When single lithium adatom on suspended monolayer ZrS2 (1T polytype) without defects (as-landed position, N_sheet = 48 with PBC) is calculated with HSE06+rVV10 on r2SCAN+rVV10 geometries (remark: the spin state depends on the k-mesh), the absolute HOMO level on the vacuum scale, atom side is -4.94 eV and the bottom empty electronic level, measured from the vacuum level on the side where the atom sits is -4.69 eV.